Calculations on Hf4CN2 [P1] with HISS yield a density of states within about 0.4 eV of the Fermi level of 0.226 states/eV per atom.

With WC, we obtain for monoclinic Ti-Nb-Al compound Ti6NbAl5 [P2/m] a density of states within about 0.4 eV of the Fermi level of 0.846 states/eV per atom.

With r²SCAN, we obtain for MnFeGe2 [P4/mmm] (P4/mmm order with 67% unlike pairs) a density of states within about 0.4 eV of the Fermi level of 0.856 states/eV per atom, a spin polarisation near the Fermi level of -23.08 % and a largest spin moment on one atom of 2.548 μB.

With rev-vdW-DF2, we obtain for W3VSe8 [P-6m2] (-1.6% biaxial strain in the (10-10) plane) a density of states within about 0.4 eV of the Fermi level of 0.208 states/eV per atom, a spin polarisation near the Fermi level of -10.71 %, a largest spin moment on one atom of 0.795 μB, an energy relative to the unstrained cell of 4.201 meV/atom and a mean in-plane stress, positive in tension of -2.043 GPa.

Calculations on orthorhombic iron ruthenium silicide (Fe5Ru4Si3) [Imm2] (same cell size and shape as Fe5Co4Si3) with GGA-PBEsol yield a density of states within about 0.4 eV of the Fermi level of 0.770 states/eV per atom, a spin polarisation near the Fermi level of 16.22 % and a largest spin moment on one atom of 2.490 μB.

Calculations on HfTi2Si3 [C2] with SCAN yield a density of states within about 0.4 eV of the Fermi level of 0.394 states/eV per atom.

With HISS, we obtain for monoclinic manganese iron cobalt germanide (MnFe5CoGe) [P2/m] (+3% biaxial strain in (100), no Poisson relaxation) (remark: doubtful: the cells may be in different spin or electronic states, so their differences needn't come from the stated change) a density of states within about 0.4 eV of the Fermi level of 0.288 states/eV per atom, a spin polarisation near the Fermi level of -36.85 % and a largest spin moment on one atom of 4.004 μB.

Calculations on rhombohedral Nb-W-Mo-Co compound NbW2Mo3Co7 [R3m] with r²SCAN yield a density of states within about 0.4 eV of the Fermi level of 1.063 states/eV per atom, a spin polarisation near the Fermi level of -22.39 % and a largest spin moment on one atom of 1.826 μB.